Simulation summary

Li2Na2O4Sn (#12), +3% uniaxial strain along [100]
functional: PBEsol
volume: 12.1 Å³/atom

Cd2HgMgS4 (#121), -0.5% biaxial strain in the (001) plane
functional: PBEsol
volume: 24.2 Å³/atom